Y4CoB14 (space group P4/mnc, No. 128) by r²SCAN -> bulk modulus 190 GPa
HfZr2Ga2 (space group P4/mbm, No. 127) by r²SCAN -> log moment slope with log volume 4.85, hydrostatic bulk modulus 121 GPa